First-principles data

| formula | space group | system | method | remark | result |
|---|---|---|---|---|---|
| bixbyite In2O3 | - | (Mo(In)–N(O)) defect complex, charge +1, spin 1/2, on the In site with 6 O at a mean 2.19 Å, about C1 symmetry, nucleus: In with 6 O at 2.12 to 2.27 Å, 3.4 Å from the atom with the most spin | r2SCAN on HSE06 geometries | - | quadrupole coupling eQVzz/h of ¹¹⁵In 99.4 MHz; net spin on the atom (in its Voronoi cell) 0.011 electrons |
| 16.4 N atoms nm⁻² on initially bare CoSi2(111) ending in a Si-Co-Si trilayer | - | reaction NH3(g) → N(surface) + 3/2 H2(g), A = 1.10 nm² per surface cell | r2SCAN+rVV10 | not checked against measurements; a rebuilt layer, which a real surface needn't reach; r2SCAN+rVV10's magnetism here may be an artefact | mean reaction energy (from zero up to this coverage) -0.39 eV |
| migration of Ag atoms through the bulk copper lattice | - | - | r2SCAN+rVV10 | the same calculation in r2SCAN missed its lab check | energy of the substitutional Ag above the most stable state of Ag there 0.00 eV; energy of the pair of substitutional Ag and a vacancy on Cu sites above the most stable state of Ag there 1.10 eV |
| Au | #225 | vacancy-assisted diffusion of substitutional Sn on Au sites, path: the lowest for long-range travel | RPBE | a rival form or path lies close; the same calculation in PBEsol missed its lab check | migration volume (positive if pressure raises the barrier) 3.3 Å³; slope of the migration barrier with tensile biaxial strain in the (111) plane (minimum over orientations) -21 meV/%; slope of the migration barrier with tensile biaxial strain in the (111) plane (maximum over orientations) -1 meV/%; slope of the migration barrier with tensile strain under uniaxial stress along [100] (minimum over orientations) -34 meV/%; slope of the migration barrier with tensile strain under uniaxial stress along [100] (maximum over orientations) 14 meV/% |
| slab of Si(110) whose top-layer atoms are each capped with one F | - | etch step (*Si)(*SiF)2SiF + NH3(g) → (*Si)(*SiF)2Si(NH2) + HF(g) (NH3 replacing F), 1.25 nm² slab model | transition-state theory on rev-vdW-DF2//r2SCAN+rVV10 | r2SCAN+rVV10 missed its lab check on barriers; the products lie above the transition state | log10 of the rate of crossing the barrier in s⁻¹ (from the gas at 1 Torr, per free site, 25 °C) -2.1; log10 of the rate of crossing the barrier in s⁻¹ (from the gas at 1 Torr, per free site, 250 °C) -0.4; log10 of the rate of crossing the barrier in s⁻¹ (from the gas at 1 Torr, per free site, 600 °C) 0.6; log10 of the rate constant of crossing the barrier in s⁻¹ (from the adsorbed state, 25 °C) -1.6; log10 of the rate constant of crossing the barrier in s⁻¹ (from the adsorbed state, 250 °C) 4.4; log10 of the rate constant of crossing the barrier in s⁻¹ (from the adsorbed state, 600 °C) 7.6 |
| Cl-terminated (-111) surface of monoclinic HfO2 with 9.2 Cl atoms per nm² | - | top Hf atom (originally bonded to 4 O and 3 Cl) carrying 4 SCH3 (the surface has 4 Cl fewer), A = 1.31 nm² per surface cell | r2SCAN+rVV10 | includes the strain of a crowded layer | Bader charge of the Hf atom 2.38 e; total Bader charge of the ligands -2.16 e; outward displacement of the Hf atom 1.89 Å; length of the Hf atom's shortest bond to the surface 2.03 Å; number of the Hf atom's remaining bonds to the surface 1 |
| a-In–Ga–Zn–O with cation ratio In:Ga:Zn = 2:1:3 | - | Ga atom (with a share of the trapped electrons; neighbours O at 1.87, 1.88 and 1.92 Å; nearest metal Zn at 2.39 Å; 3.56 Å from the defect) at an O vacancy holding one H (charge -1; as H on metal; the missing O was bonded to 1 In and 3 Zn; nearest metals Zn at 2.0 Å, Zn at 2.2 Å, In at 2.2 Å, Zn at 2.4 Å and Zn at 3.2 Å) | LAK ΔSCF on r2SCAN geometries | not checked against measurements; a learned potential made the glass; it may ionize in a larger cell; metals trap two of the electrons, and in HSE06 such forms are almost never as stable as charge +1; without the cell's charged background, about 0.2 eV higher per unit of positive charge | core-level Ga 2p binding-energy shift (relative to its element's mean in the defect-free film) -0.74 eV |
| initially bare α-quartz SiO2(0001), closed by siloxane bridges, after replacing 4.9 O per nm² by S | - | reaction O(surface) + H2S(g) → S(surface) + H2O(g), 1.44 nm² cell | HSE06//r2SCAN+rVV10 | not checked against measurements | mean reaction energy (from zero up to this coverage) 1.25 eV; mean reaction energy (from 3.5 per nm² up to this coverage) 1.19 eV |
| a-GaZnO (Ga:Zn = 5:1) | - | Ga atom (bonded to 4 O; to 5 O without the defect; 3.54 Å from the defect) at interstitial H (charge -1; as H on metal; nearest metals Ga at 1.5 Å, Ga at 2.4 Å, Ga at 2.6 Å, Ga at 3.0 Å and Ga at 3.1 Å) | DFT (r2SCAN) | not checked against measurements; a learned potential made the glass; usually not the lowest form at this charge; without the cell's charged background, about 0.2 eV higher per unit of positive charge; with the core hole its sign may differ | initial-state Ga 1s binding-energy shift (relative to its element's mean in the defect-free film) -0.46 eV; initial-state Ga 1s binding-energy shift (relative to the same atom without the defect) -0.52 eV |
| InAl3P4 | #215 | Sb(Al), ordered alloy, under the most favorable growth conditions for the defect, Δμ_Sb = 0 eV and Δμ_Al = -1.49 eV relative to the elemental phases | r2SCAN with HSE06 band edges | the defect may not keep this charge in a larger cell; not checked against measurements | formation energy with Fermi level at valence band top (charge -2) 7.08 eV |
| wurtzite AlN | - | (Li(Al)–O(N)) defect complex, charge +1, spin 1, about Cs symmetry, nucleus: O with 3 Al at 1.87 to 1.88 Å and 1 Li at 1.94 Å, part of the defect, 3.45 Å from the atom with the most spin | DD-PBE0 on HSE06 geometries | - | isotropic ¹⁷O hyperfine coupling a 0.33 MHz; axial ¹⁷O hyperfine coupling b (A∥ = a + 2b) 0.23 MHz; quadrupole coupling eQVzz/h of ¹⁷O 2.44 MHz; net spin on the atom (in its Voronoi cell) 0.003 electrons |
| pristine m-ZrO2(-111) | - | ordered monolayer of the sulfonic acid C4H10O3S (R-SO3H → RSO3* + H*, R = butyl, H* on a surface anion), molecular coverage 4.51 nm⁻², 2 per periodic cell | optB88-vdW on rev-vdW-DF2 geometries | not checked against measurements | reaction energy per molecule (from the uncoated surface and the gas, negative if favourable) -2.74 eV |
| β-Si3N4(0001) with 6.0 NH2 and 6.0 NH per nm² | - | etch step (*N)2(*NH)ZrF + HF(g) → (*N)2ZrF2···*NH2 (HF adding across the Zr-N back bond (to *NH); Zr in place of the reacting Si atom; the site also has a dative bond to *NH), 1.50 nm² cell | rev-vdW-DF2//r2SCAN+rVV10 | not checked against measurements | adsorption energy before reaction (negative if bound) -0.74 eV; reaction energy (from the separated reactants to the product) -1.57 eV |
| Ge-H scission by NH2O⁻ (aq., GeH(SiH3)2-H cluster for SiGe) | - | 3 extra explicit H2O, [etchant] = 1 M, direct route, no adduct | ωB97M-V/SMD//B3LYP-D4 | this method missed its lab check; ωB97M-V's barriers for Ge and SiGe are far above those from measured etch rates | gas-phase electronic part of the Gibbs energy barrier at 25 °C 43.2 kJ/mol; continuum solvation part of the Gibbs energy barrier at 25 °C 35.8 kJ/mol; zero-point part of the Gibbs energy barrier at 25 °C -6.4 kJ/mol; thermal enthalpy part of the Gibbs energy barrier at 25 °C 2.6 kJ/mol; entropic (-TΔS) part of the Gibbs energy barrier at 25 °C 47.4 kJ/mol |
| gas-phase ligand exchange Ir(Me-amd)(CO)2 + Si2H6 → IrH(CO)2 + CH3NC(CH3)N(CH3)SiH2SiH3 | - | Me-amd: N,N'-dimethylacetamidinate | PBE0-D3(BJ)//ωB97X-D3(BJ) | not checked against measurements | reaction enthalpy at 298 K 121.2 kJ/mol |
| alpha-Al2O3 | - | Na(Al), μ_tot(q = +1) = 3 μB, μ_tot(q = 0) = 2 μB | DFT (r2SCAN) | the spin is unsure; such barriers missed their lab check, and real ones can be far lower | classical capture barrier from the configuration-coordinate curves (hole capture at charge 0) 0.06 eV |
| fluorinated wurtzite ZnO(10-10) slab, 11.9 F per nm² | - | surface O atom (bonded to 2 Zn, and to B of the adsorbate; 1.8 Å below the adsorbate-free surface's top heavy atom) beside reacted B2H6 (rearranged), at a coverage of 0.75/nm² | r2SCAN+rVV10 | the surface is metastable, as it has a lower form; other products may be lower | shortest bond length O-Zn 1.86 Å; longest bond length O-Zn 1.93 Å; bond length O-B (to the adsorbate) 1.42 Å |
| clean Ta(110) | - | surface Ta atom (bonded to 2 H and 10 Ta; level with the adsorbate-free surface's top heavy atom; one of 2 alike) beside reacted SiH3(NiPr2) (split into C6H14NSi (on Ta) and 3 × H (on Ta)), at a coverage of 0.81/nm² | r2SCAN on r2SCAN+rVV10 geometries | other products may be lower | Bader charge of Ta (ground state) 0.32 e; Bader charge of Ta (with the core hole, counting its charge) -0.40 e; range of the initial-state Ta 4f7/2 shifts over the like atoms (highest less lowest) 0.10 eV |
| clean Ru(0001) | - | band of the antisymmetric Ti-Cl stretch of Cl bonded to Ru and Ti (one mode per cell) at the reacting site before the step TiCl3* → TiCl2* + Cl* (earlier: TiCl4 dissociates at its bond to Cl), A_cell = 1.0 nm² | DFT-PBEsol | such values missed their lab check in r2SCAN+rVV10 | harmonic wavenumber 349 cm-1 |
| amorphous In-Zn oxide (In:Zn = 5:1) | - | O atom (bonded to 3 In; to 4 In without the defect; 2.61 Å from the defect) at an O vacancy (charge +2; the missing O was bonded to 4 In; nearest metals In at 2.2 Å, In at 2.2 Å, In at 2.4 Å, In at 2.4 Å and In at 3.0 Å) | DFT (r2SCAN) | such values missed their lab check; a learned potential made the glass | quadrupole coupling C_Q of ¹⁷O 2.79 MHz; field-gradient asymmetry η 0.70 |
| Ir(111) covered by a quarter monolayer of fcc-hollow O in a (2×2) structure | - | band of the bend of CH bonded to two C and Pt (the 5th highest in wavenumber of 6 such; one mode per cell) at the reacting site after the step Pt(MeCp)Me3 → C9H15Pt* + H* (Pt(MeCp)Me3 dissociates at a C-H bond of the ring's methyl), A_cell = 1.0 nm² | rev-vdW-DF2 | such values missed their lab check in r2SCAN+rVV10; the product may have lower forms | harmonic wavenumber 895 cm-1 |
| a-In–Ga–Zn–O with cation ratio In:Ga:Zn = 1:4:1 | - | Ga atom (neighbours O at 1.88, 1.90 and 1.90 Å; nearest metal Ga at 2.66 Å; 1.44 Å from the defect) at an O vacancy with one H 3.0 Å away (charge 0; as a hydroxyl; the missing O was bonded to 1 In and 2 Ga; the metals nearest to the vacant site are Ga at 1.4 Å, In at 1.7 Å, Ga at 1.7 Å, Ga at 3.3 Å and Ga at 3.4 Å) | HSE06 on r2SCAN geometries | not checked against measurements; a learned potential made the glass; it may ionize in a larger cell; this method's Ga and In couplings were 30 to 70% too small in two measured radicals; the isotropic part lacks core polarization | isotropic ⁶⁹Ga hyperfine coupling -184 MHz; principal ⁶⁹Ga hyperfine value (smallest in size) -142 MHz; principal ⁶⁹Ga hyperfine value (middle in size) -203 MHz; principal ⁶⁹Ga hyperfine value (largest in size) -208 MHz |
| Sc in place of one Co atom 4.0 Å below the ferromagnetic Co(0001) surface | - | - | rev-vdW-DF2 | this method missed its lab check on pure metals | substitution energy (Sc taken from solid Sc, Co returned to ferromagnetic solid Co) 0.10 eV |
| amorphous-phase La2Si2O7 | - | reaction La-O + H2 → La-H + H-O of one molecule with one La-O bond, single site chosen for a low-energy TS and product: bond length 2.36 Å, La under attack bound to 7 O, departing O bound to 3 La with angles of 109° and 110° to that bond | transition-state theory on r2SCAN+rVV10 | not checked against measurements; a learned potential made the glass; the search is unsure in glasses with a metal; the attacked bond doesn't fully break; no tunnelling or back reaction | log10 of the rate per bond in s⁻¹ (in equilibrium with the gas at 1 bar, 400 °C) 4.0; log10 of the rate per bond in s⁻¹ (in equilibrium with the gas at 1 bar, 900 °C) 5.2 |
| initially bare Nb(110), after adsorbing 13.0 O per nm² | - | reaction O(g) → O(surface), 0.92 nm² cell | RPBE//r2SCAN+rVV10 | r2SCAN+rVV10 missed its lab check | mean reaction energy (from zero up to this coverage) -6.89 eV |
| an O vacancy near the interface of Al2O3 on In-terminated InAs(001) | - | 4.5 Å into the amorphous Al2O3 from interface 2, the lower cation-terminated (001) face of InAs against Al2O3, at a site bonded to 3 Al | hybrid DFT (HSE06) | one site in one model; one charge is only metastable; this method missed its lab check; includes rebonding | mass-weighted displacement ΔQ between the charge states (+1/0) 4.4 amu^½ Å |
| a-GaZnO (Ga:Zn = 1:5) | - | Zn atom (bonded to 5 O; to 4 O without the defect; 3.99 Å from the defect) at interstitial H (charge -1; as a hydroxyl; nearest metals Zn at 2.3 Å, Zn at 2.4 Å, Zn at 2.6 Å, Ga at 2.6 Å and Zn at 2.6 Å) | LAK on r2SCAN geometries | such values missed their lab check; a learned potential made the glass; metals trap two of the electrons, and in HSE06 such forms are almost never as stable as charge +1; includes a lasting rearrangement of the glass | quadrupole coupling C_Q of ⁶⁷Zn -25.9 MHz |
| Mn diffusion along the Σ11 (113)[1-10] symmetric tilt grain boundary in fcc Rh | - | - | RPBE | the same calculation in r2SCAN missed its lab check | migration barrier of the pair of substitutional Mn and a vacancy on Rh sites (along [1-10]) 0.81 eV; migration barrier of the pair of substitutional Mn and a vacancy on Rh sites (along [33-2]) 1.58 eV; migration barrier of the Mn interstitial or interstitialcy (along [1-10]) 1.75 eV; migration barrier of the Mn interstitial or interstitialcy (along [33-2]) 1.75 eV |
| ZnTe | #216 | Ge(Te), charge state -2, free-carrier scattering neglected, defect concentration 1 × 10²⁰ cm⁻³ | HSE06 (partly with r2SCAN force constants) + T-matrix and Boltzmann transport | the same calculation in r2SCAN missed its lab check on dopants that give free carriers; the defect's scattering is probably a little low; the change in the bonds probably reaches beyond the atoms calculated | lattice thermal conductivity at 300 K (free paths limited by boundaries to 20 nm) 2.52 W/(m K); lattice thermal conductivity at 300 K (free paths limited by boundaries to 100 nm) 5.18 W/(m K); lattice thermal conductivity at 300 K (free paths limited by boundaries to 1000 nm) 10.2 W/(m K) |
| bilayer of MoSiGeN4 (N-Ge-N-Mo-N-Si-N from the bottom) on WSi2N4 midway between AbBcBbA BaAcAaB and AbBcBbA CbBaBbC stacking | - | stacking notation starts at the bottom, capitals mark anions, common in-plane lattice imposed on the layers | r2SCAN+rVV10 | not checked against measurements | energy relative to AbBcBbA BaAcAaB stacking 33.90 meV per unit cell; interlayer spacing between the facing atomic planes 3.020 Å; electrostatic potential step (vacuum above minus below) 579.6 mV |
| 4H-SiC | #186 | (V(C)–H(i)) defect complex, quasi-cubic C site, spin moment 0 μB in charge state +1 and 1 μB in charge state 0 | r2SCAN + one-dimensional multiphonon theory with HSE06 coupling | other routes probably dominate; such values missed their lab check badly, and real capture can be far faster | direct multiphonon capture cross-section at 300 K (hole capture at charge 0) 2.6e-20 cm² |
| reaction HfCp2* → Hf(cyclo[CCHCHCHCH])(Cp)* + H* on Hf/N-terminated HfN(100) | - | - | RPBE//rev-vdW-DF2 | - | activation barrier from the adsorbed reactant 1.01 eV |